First-principles data

* La₆RhSe₃S₂ (space group C2/m): r2SCAN+rVV10 plasma frequency 2.34 eV, rms Fermi velocity 3.23 ×10⁵ m/s, resistivity times mean free path 32.2 ×10⁻¹⁶ Ω m², lowest plasma frequency 1.95 eV, highest plasma frequency 2.83 eV, resistivity times mean free path along best axis 24.3 ×10⁻¹⁶ Ω m²